HISS predicts that an O vacancy with added NH near the interface of amorphous Al2O3 on amorphous InGa3Zn2O8 (0.7 Å into the amorphous Al2O3 from interface 1) (remark: one site in one model; a metastable level in HSE06; the glass itself may hold the carrier; includes a wider rearrangement of the stack; the same calculation in HSE06 missed its lab check) has a transition level above valence band of amorphous InGa3Zn2O8 (+2/+1) of 2.94 eV and a transition level above valence band of amorphous InGa3Zn2O8 (+1/0) of 0.89 eV.